crystal; space group; method; incompressibility [GPa]
GaB₃N₃As; P3m1, No. 156; hybrid DFT (HSE06); 229